[DFT (PBEsol)] Mg5Ge (10-10) (R32, #155), 6.3 Å slab (remark: doubtful: it includes the strain energy of another functional's geometry): surface energy per unit area = 0.76 J/m2
[DFT (PBEsol)] silver oxide, slab model of the (111) surface, thickness t ≈ 11 Å: ionisation energy = 5.05 eV
[PBE+D3(BJ)] ordered Ge0.5Si2.5N4 (Pm, #6), neutral O_i, 28-atom simulation cell, with respect to the elemental phases (remark: doubtful: it includes the strain energy of another functional's geometry): E_form = 1.02 eV
[PET-OMat-S (machine-learned potential)] TaMoS3Te (P3m1, #156), Bi_Ta, 1 out of 4 (remark: doubtful: it includes the strain energy of another functional's geometry): substitution energy = 4.69 eV
[WC] WGeSi (100) (I4mm, #107), 8.2 Å slab: calculated bandgap = 0.00 eV
[PET-OMat-S (machine-learned potential)] SrRu2As2 (I4/mmm), (100) surface, 4.2 Å film: surface energy per unit area = 1.25 J/m2
[rev-vdW-DF2] ordered W0.25Mo0.75Se0.5Te1.5 (P3m1, #156), neutral v_Te (site 3 of 6), calculated in a cell of 36 atoms: average outward movement of the atoms coordinating the defect site = 0.112 Å, maximum host-atom displacement = 0.188 Å
[DFT (PBEsol)] ordered Cd0.5Zn0.5S0.75Se0.25 (P3m1, #156), Au_Cd (next to 1 S and 3 Se), 1 out of 8 (remark: doubtful: the moment doesn't fit the electron count, so bands are partly filled on this k-mesh): net magnetic moment of the simulation cell (spin only) = 0.556 Bohr magnetons, maximum local spin moment = 0.104 Bohr magnetons
[RPBE+D3] BiSbTe3 (R3m, #160), atomically thin sheet, 2 monolayers (remark: doubtful): ionisation energy = 4.52 eV
[DFT (PBE)] PtPd2 (P-3m1, #164), Co_Pd (next to 12 Pd), 1 out of 16: unit-cell edge length a = 2.776 Å, c-axis lattice parameter = 13.71 Å, ⟨d_NN⟩ (dopant site, 12-fold coordination) = 2.752 Å, change in average atomic volume = -0.800 %
[HSE06 hybrid DFT] chalcopyrite beryllium silicon nitride (110) (I-42d, #122), 8.6 Å slab: calculated bandgap = 4.02 eV
[PET-OMat-S (machine-learned potential)] TiNbGe4 (110) (F222, #22), 6.5 Å slab: surface energy per unit area = 1.29 J/m2
[DFT (PBE)] ordered Sc0.5In0.5N (R-3m, #166), neutral v_Sc, calculated in a cell of 32 atoms (remark: doubtful): calculated width of the largest electronic gap close to E_F = 1.194 eV
[DFT (PBEsol)] ZrO2 (P42/nmc), (100) surface, 14.3 Å film: surface energy per unit area = 1.23 J/m2 [measured: ZrO2 (tetragonal, P42/nmc): mean surface energy = 0.9 J/m² (nanostructure, surface enthalpy, nanocrystalline samples, area from XRD crystallite size, oxide melt solution calorimetry)]
[PET-OMat-S (machine-learned potential)] PdHfO3 (11-20) (R-3, #148), 8.2 Å slab (remark: doubtful: the cells may differ in a second way, such as a distortion that only some of them made, so their differences needn't come from the stated change): surface energy per unit area = 0.31 J/m2
[DFT-LDA] Mo4S5Te3 (P3m1), neutral S vacancy (site 4 of 5), 36-atom cell, from the pure elements (remark: doubtful: it includes the strain energy of another functional's geometry): E_form = 3.65 eV